DFT results

LaFCl₂ → LaCl₂ + F (gas phase) / ωB97M-V//ωB97X-D3(BJ) (remark: not checked against measurements) / bond dissociation energy at 0 K 6.88 eV
reaction MnCl(CO)(g) → MnCl(g) + CO(g) / CCSD(T)//ωB97X-D3(BJ) (remark: not checked against measurements; spin-contaminated) / bond dissociation energy at 0 K 0.38 eV